- lanthanum yttrium oxide (LaYO3) [P3m1]: GW (G0W0@PBE) calculated band gap 5.9 eV